First-principles data

methylated amorphous SiO2 (a model of SiOCH), with 2.8 Si-CH3 and 1.4 OH per nm², reaction C8H18O3P* + H* → OctPO3H2 at a full inhibitor layer of octylphosphonic acid (bound by OctPO3H2 + OH* → PC8H18O3* + H2O; 0.7 per nm²), 1.45 nm² cell
functional: r²SCAN+rVV10
remark: crowded by its periodic images; one patch of a glass that a learned potential made; the saddle may be that of another motion; the slab may have a lower form
H-O distance at the transition state (a bond that the reaction forms): 3.28 Å
O-Si distance at the transition state (a bond that the reaction forms): 3.80 Å
O-H distance at the transition state (a bond that the reaction breaks): 0.97 Å
O-Si distance at the transition state (a bond that the reaction breaks): 1.90 Å
lower bound on the transition state's imaginary frequency: 56 cm-1
zero-point correction to the activation barrier: -0.02 eV

a-HfO2 slab with 6.7 surface OH per nm², reaction C4H10O3P* + H* → BuPO3H2 at a full inhibitor layer of butylphosphonic acid (bound by BuPO3H2 + OH* → PC4H10O3* + H2O; 3.3 per nm²), simulation cell cross-section 1.19 nm²
functional: r²SCAN+rVV10
remark: an unconfirmed saddle; one patch of a glass that a learned potential made; other bonds change too
H-O distance at the transition state (a bond that the reaction forms): 1.08 Å
O-H distance at the transition state (a bond that the reaction breaks): 1.49 Å
O-Hf distance at the transition state (a bond that the reaction breaks, shorter of two): 2.24 Å
O-Hf distance at the transition state (a bond that the reaction breaks, longer of two): 2.46 Å
lower bound on the transition state's imaginary frequency: 123 cm-1